Crystal, Symmetry, Theory, Shear modulus [GPa], Young's modulus (Y) [GPa]
monoclinic Hf3O8Pd, P2, PBEsol, 67, 180